DFT results

Within r2SCAN, an fcc Cu bicrystal with substitutional Ru at its Σ5 (210)[001] symmetric tilt boundary (GB coverage of one Ru atom per 0.14 nm², uniaxial strain along the GB normal at 0 K with no lateral strain, 30-site bicrystal supercell, shortest dimension 3.6 Å, 12 Å between GBs, zero strain at the solute-free bicrystal length, positive in tension) is found to have a normal stress at 18% elongation of 19.9 GPa, a normal stress at 21% elongation of 21.1 GPa, a normal stress at 24% elongation of 21.9 GPa, a normal stress at 27% elongation of 22.2 GPa, a normal stress at 28.5% elongation of 22.3 GPa and a normal stress at 29.25% elongation of 22.2 GPa.